Calculated properties

DFT-r2SCAN gives AgSeO3 (space group P21/m) (remark: without LO-TO splitting) a highest phonon wavenumber at q = 0 (without LO–TO splitting) of 814 1/cm. DFT-r2SCAN predicts that chalcopyrite AgAlTe2 has a ρ_calc of 5.279 g/cc, an average distance from each atom to its closest neighbor of 2.674 angstrom, a cell length a of 6.369 angstrom, a lattice constant c of 12.10 angstrom and an average nearest-neighbor distance at the 4-coordinate Te site of 2.715 angstrom. As measured, it has a = 6.309, c = 11.85 Å (chalcopyrite, 298 K). LAK predicts that Sn2InN (space group R3m) (remark: doubtful: it includes the strain energy of another functional's geometry) has a formation energy from the elements of 0.41 eV/atom. DFT-r2SCAN gives NiGe2 (space group Pnnm) (on the lattice of PtGe2) an electron-phonon coupling parameter of 0.848 and an electronic mean free path at T = 300 K of 3.690 nm.